r2SCAN meta-GGA predicts that potassium cadmium beryllium fluoride (KCdBe$_{2}$F$_{8}$) (space group C2/m) has an electron effective mass at 4° from [101] of 5.0 m_e.